Computed values

[DFT-r2SCAN] (100)-oriented Ga₅N₂P₂As surface (space group Imm2, no. 44), 3.6 Å thick layer: calculated smallest direct gap = 0.831 eV